Crystal, Space group, System, Method, Enthalpy of formation [eV atom⁻¹]
TiRh₄ZnCdAl, P4mm, 2 + 2 superlattice, PET-MAD-S 1.6 (machine-learned potential), -0.72